DFT results

* amorphous In-Ga-Zn-O (In:Ga:Zn = 1:2:1), O atom (bonded to 1 In and 3 Zn; 2.78 Å from the defect) at interstitial H (charge -1; as a hydroxyl; nearest metals Ga at 2.2 Å, Zn at 2.4 Å, Zn at 2.5 Å, Ga at 2.5 Å and Zn at 2.6 Å): r2SCAN meta-GGA (remark: such values missed their lab check; a learned potential made the glass; metals trap two of the electrons, and in HSE06 such forms are almost never as stable as charge +1; includes a lasting rearrangement of the glass) C_Q (e²qQ/h) of ¹⁷O -1.90 MHz, electric-field-gradient (EFG) asymmetry η 0.70
* amorphous In-Ga-Zn-O (In:Ga:Zn = 2:3:1), O atom (bonded to 1 In, 1 Ga and 1 Zn; 3.14 Å from the defect) at interstitial H (charge -1; as H on metal; nearest metals Ga at 1.5 Å, Ga at 2.4 Å, Ga at 2.8 Å, Ga at 3.1 Å and Ga at 3.3 Å): LAK on r²SCAN geometries (remark: such values missed their lab check; a learned potential made the glass; usually not the lowest form at this charge; includes a lasting rearrangement of the glass; the sign means little, as η is near 1) C_Q (e²qQ/h) of ¹⁷O -3.20 MHz
* amorphous In-Ga-Zn-O (In:Ga:Zn = 10:1:1), O atom (bonded to 3 In and 1 Zn; 2.88 Å from the defect) at an O vacancy (charge 0; the missing O was bonded to 3 In and 1 Ga; nearest metals Ga at 1.5 Å, In at 2.2 Å, In at 2.2 Å, In at 2.8 Å and In at 3.6 Å): LAK on r²SCAN geometries (remark: such values missed their lab check; a learned potential made the glass; the structure isn't a minimum in HSE06; includes a lasting rearrangement of the glass; the sign means little, as η is near 1) C_Q (e²qQ/h) of ¹⁷O -2.74 MHz
* non-crystalline In-Ga oxide of metal composition In:Ga = 1:5, O atom (bonded to 3 Ga at 1.85 to 1.90 Å), quenched sample no. 5, free of defects: r²SCAN with semicore states (remark: such values missed their lab check; a learned potential made the glass) C_Q (e²qQ/h) of ¹⁷O 4.11 MHz
* non-crystalline In-Ga oxide of metal composition In:Ga = 1:2, O atom (bonded to 1 In and 2 Ga; 3.38 Å from the defect) at an O vacancy (charge +2; the missing O was bonded to 1 In and 2 Ga; nearest metals Ga at 1.8 Å, In at 2.1 Å, Ga at 2.6 Å, Ga at 3.2 Å and In at 3.3 Å): r2SCAN meta-GGA (remark: such values missed their lab check; a learned potential made the glass; includes a lasting rearrangement of the glass) C_Q (e²qQ/h) of ¹⁷O 5.34 MHz, electric-field-gradient (EFG) asymmetry η 0.20
* amorphous In-Ga-Zn-O (In:Ga:Zn = 1:3:6), O atom (bonded to 1 In, 1 Ga and 1 Zn; 3.78 Å from the defect) at an O vacancy holding two H (charge 0; as two H on metals; the missing O was bonded to 3 In and 1 Zn; nearest metals Zn at 2.3 Å, In at 2.3 Å, In at 2.4 Å, In at 2.5 Å and In at 3.0 Å): LAK on r²SCAN geometries (remark: such values missed their lab check; a learned potential made the glass) C_Q (e²qQ/h) of ¹⁷O 4.41 MHz
* amorphous Ga-Zn oxide (Ga:Zn = 2:1), O atom (bonded to 2 Ga and 1 Zn; 2.87 Å from the defect) at an O vacancy with one H 3.4 Å away (charge +1; as H on metal; the missing O was bonded to 2 Ga and 1 Zn; the metals nearest to the vacant site are Ga at 1.7 Å, Ga at 2.0 Å, Zn at 2.1 Å, Ga at 3.3 Å and Zn at 3.4 Å): HSE06 on r²SCAN geometries (remark: such values missed their lab check; a learned potential made the glass) C_Q (e²qQ/h) of ¹⁷O 5.57 MHz
* amorphous In-Ga-Zn-O (In:Ga:Zn = 3:1:1), O atom (bonded to 3 In; 3.35 Å from the defect) at an O vacancy holding two H (charge +2; as one H on metal and a hydroxyl; the missing O was bonded to 3 In and 1 Zn; nearest metals In at 2.1 Å, In at 2.2 Å, Zn at 2.7 Å, In at 2.7 Å and Zn at 2.9 Å): r2SCAN meta-GGA (remark: such values missed their lab check; a learned potential made the glass) C_Q (e²qQ/h) of ¹⁷O 5.09 MHz, electric-field-gradient (EFG) asymmetry η 0.53
* non-crystalline Ga-Zn oxide of metal composition Ga:Zn = 1:1, O atom (bonded to 2 Ga and 2 Zn; 3.92 Å from the defect) at an O vacancy holding two H (charge 0; as two H on metals; the missing O was bonded to 2 Ga and 1 Zn; nearest metals Ga at 1.8 Å, Ga at 1.9 Å, Zn at 2.4 Å, Zn at 2.6 Å and Ga at 3.4 Å): LAK on r²SCAN geometries (remark: such values missed their lab check; a learned potential made the glass; includes a lasting rearrangement of the glass; the sign means little, as η is near 1) C_Q (e²qQ/h) of ¹⁷O -2.70 MHz
* non-crystalline Ga-Zn oxide of metal composition Ga:Zn = 5:1, O atom (bonded to 3 Ga and 1 Zn; 3.73 Å from the defect) at an O vacancy holding one H (charge +1; as H on metal; the missing O was bonded to 3 Ga; nearest metals Ga at 1.7 Å, Ga at 2.3 Å, Ga at 2.5 Å, Ga at 2.9 Å and Ga at 3.3 Å): HSE06 on r²SCAN geometries (remark: such values missed their lab check; a learned potential made the glass) C_Q (e²qQ/h) of ¹⁷O 3.33 MHz
* a-Ga2O3, O atom (bonded to 3 Ga; 3.52 Å from the defect) at interstitial H (charge +1; as a hydroxyl; nearest metals Ga at 2.4 Å, Ga at 2.5 Å, Ga at 2.8 Å, Ga at 3.0 Å and Ga at 3.1 Å): HSE06 on r²SCAN geometries (remark: such values missed their lab check; a learned potential made the glass; includes a lasting rearrangement of the glass) C_Q (e²qQ/h) of ¹⁷O 6.19 MHz
* amorphous In-Ga-Zn-O (In:Ga:Zn = 2:1:3), O atom (bonded to 2 In and 1 Zn; to 3 In and 1 Zn without the defect; 3.57 Å from the defect) at an O vacancy (charge 0; the missing O was bonded to 2 In and 1 Zn; nearest metals Zn at 1.3 Å, In at 2.1 Å, In at 2.2 Å, Ga at 2.9 Å and Ga at 3.0 Å): HSE06 on r²SCAN geometries (remark: such values missed their lab check; a learned potential made the glass) C_Q (e²qQ/h) of ¹⁷O 4.65 MHz
* amorphous In-Ga-Zn-O (In:Ga:Zn = 1:4:1), O atom (bonded to 2 In and 1 Ga; 3.06 Å from the defect) at interstitial H (charge -1; as H on metal; nearest metals Zn at 1.7 Å, In at 1.8 Å, Ga at 2.8 Å, Ga at 2.9 Å and Ga at 3.4 Å): r2SCAN meta-GGA (remark: such values missed their lab check; a learned potential made the glass; usually not the lowest form at this charge) C_Q (e²qQ/h) of ¹⁷O 6.02 MHz, electric-field-gradient (EFG) asymmetry η 0.40
* non-crystalline Ga-Zn oxide of metal composition Ga:Zn = 1:2, O atom (bonded to 1 Ga and 3 Zn; 2.83 Å from the defect) at an O vacancy holding one H (charge -1; as H on metal; the missing O was bonded to 1 Ga and 2 Zn; nearest metals Zn at 1.4 Å, Ga at 1.6 Å, Zn at 2.3 Å, Zn at 3.2 Å and Zn at 3.3 Å): HSE06 on r²SCAN geometries (remark: such values missed their lab check; a learned potential made the glass; metals trap two of the electrons, and in HSE06 such forms are almost never as stable as charge +1) C_Q (e²qQ/h) of ¹⁷O -2.59 MHz
* non-crystalline In-Zn oxide of metal composition In:Zn = 5:1, O atom (bonded to 3 In and 1 Zn at 2.06 to 2.21 Å), quenched sample no. 5, free of defects: LAK on r²SCAN geometries (remark: such values missed their lab check; a learned potential made the glass) C_Q (e²qQ/h) of ¹⁷O 2.54 MHz
* amorphous In-Zn oxide (In:Zn = 2:1), O atom (bonded to 3 In and 1 Zn at 1.97 to 2.33 Å), defect-free, quenched sample 7: r²SCAN with semicore states (remark: such values missed their lab check; a learned potential made the glass) C_Q (e²qQ/h) of ¹⁷O 1.01 MHz